Calculations on the (0001) surface plane of hexagonal TiFe<sub>6</sub>Ge<sub>6</sub> [P6/mmm] (terminated by a half-occupied layer of Ge over Ge) with r2SCAN yield a mean in-plane tensile surface stress of 2.5 N/m. With r2SCAN, we obtain for the (11-1) surface plane of monoclinic MgPtAu<sub>2</sub>O<sub>4</sub> [P2/m] (terminated by 2 O over MgPtAu<sub>2</sub>) a mean in-plane tensile surface stress of 1.8 N/m. With r2SCAN, we obtain for the (21-34) surface plane of rhombohedral MgHfN<sub>2</sub> [R-3m] (terminated by MgHfN<sub>2</sub> over MgHfN<sub>2</sub>) a mean in-plane tensile surface stress of 0.7 N/m. With r2SCAN+rVV10, we obtain for the (100) surface plane of orthorhombic Ag<sub>2</sub>GeTe<sub>2</sub>S [Cmc2<sub>1</sub>] (terminated by Te over Ag) a mean in-plane tensile surface stress of 0.3 N/m. With r2SCAN, we obtain for the (0001) surface plane of rhombohedral Gd<sub>5</sub>Fe<sub>2</sub>B<sub>6</sub> [R-3m] (terminated by a half-occupied layer of Gd over 2 Gd) a mean in-plane tensile surface stress of 1.0 N/m. Calculations on the (100) surface plane of tetragonal KAgSe [P4/nmm] (terminated by a half-occupied layer of KAgSe over KAgSe) with r2SCAN+rVV10 yield a mean in-plane tensile surface stress of -0.2 N/m. Calculations on the (110) surface of CoSn3 [Cmce] (ending in half a plane of Sn over half a plane of Sn and Sn) with r2SCAN yield a mean in-plane tensile surface stress of 0.3 N/m. Calculations on the (100) surface of Ag2HgGeTe2Se2 [C2] (ending in Ag over Te) with r2SCAN+rVV10 yield a mean in-plane tensile surface stress of 0.3 N/m. With r2SCAN, we obtain for the (10-11) surface plane of hexagonal NaPt<sub>3</sub>B [P6/mmm] (terminated by a half-occupied layer of Na over 3 Pt) a mean in-plane tensile surface stress of 1.5 N/m. With r2SCAN+rVV10, we obtain for the (10-1) surface plane of monoclinic Ge<sub>2</sub>SbS<sub>3</sub> [P2<sub>1</sub>/m] (terminated by S over 2 S) a mean in-plane tensile surface stress of 0.2 N/m. Calculations on the (110) surface plane of TbCu₄In [F-43m] (top layer a half layer of Cu, then TbCu₂In) with r2SCAN yield a mean in-plane tensile surface stress of 1.4 N/m. Calculations on the (10-11) surface plane of Ni2In-type MnPtGa (terminated by a half-occupied layer of Mn over Ga) with r2SCAN yield a mean in-plane tensile surface stress of 1.9 N/m. With r2SCAN, we obtain for the (0001) surface plane of rhombohedral Al<sub>6</sub>C<sub>3</sub>N<sub>2</sub> [R-3m] (terminated by Al over C) a mean in-plane tensile surface stress of 2.6 N/m. Calculations on the (10-110) surface plane of rhombohedral Hf<sub>4</sub>TaC<sub>5</sub> [R-3m] (terminated by Hf<sub>4</sub>TaC<sub>5</sub> over Hf<sub>4</sub>TaC<sub>5</sub>) with r2SCAN yield a mean in-plane tensile surface stress of 3.3 N/m. With r2SCAN, we obtain for the (010) surface plane of monoclinic MgZn<sub>2</sub>O<sub>3</sub> [Cc] (terminated by MgZnO<sub>2</sub> over Zn<sub>2</sub>O<sub>2</sub>) a mean in-plane tensile surface stress of -0.6 N/m. With r2SCAN, we obtain for the (010) surface plane of orthorhombic Cu<sub>2</sub>ZnSiTe<sub>2</sub>Se<sub>2</sub> [Fmm2] (terminated by a half-occupied layer of Cu<sub>2</sub>Te<sub>2</sub> over ZnSiSe<sub>2</sub>) a mean in-plane tensile surface stress of 0.5 N/m. With r2SCAN, we obtain for the (100) surface plane of orthorhombic EuSi<sub>6</sub> [Cmcm] (terminated by EuSi<sub>6</sub> over EuSi<sub>6</sub>) a mean in-plane tensile surface stress of -0.7 N/m. With r2SCAN, we obtain for the (110) surface plane of L1₂-ordered Pt<sub>3</sub>Ag (terminated by a half-occupied layer of Pt over PtAg) a mean in-plane tensile surface stress of 3.4 N/m. Calculations on the (100) surface of IO2F [P212121] (ending in F over I and O) with r2SCAN+rVV10 yield a mean in-plane tensile surface stress of 0.1 N/m. Calculations on the (100) surface plane of tetragonal Hf<sub>2</sub>NbIn [P4/mmm] (terminated by a half-occupied layer of Hf over NbIn) with r2SCAN yield a mean in-plane tensile surface stress of 1.1 N/m. With r2SCAN+rVV10, we obtain for the (100) surface plane of orthorhombic Ba<sub>2</sub>YGaTe<sub>5</sub> [Cmc2<sub>1</sub>] (terminated by a half-occupied layer of Ba<sub>2</sub>YGaTe<sub>5</sub> over Ba<sub>2</sub>YGaTe<sub>5</sub>) a mean in-plane tensile surface stress of 0.2 N/m. Calculations on the (0001) surface plane of rhombohedral Hf<sub>3</sub>NbC<sub>2</sub>N<sub>2</sub> [R-3m] (terminated by a half-occupied layer of Hf over N) with r2SCAN yield a mean in-plane tensile surface stress of 0.0 N/m. With r2SCAN+rVV10, we obtain for the (210) surface of PtPb3Bi [P42/mnm] (ending in Pb over Pb and 2 Pb) a mean in-plane tensile surface stress of 0.7 N/m. Calculations on the (001) surface of CaV3O8 [C2/m] (ending in half a plane of Ca over O) with r2SCAN+U yield a mean in-plane tensile surface stress of 0.0 N/m.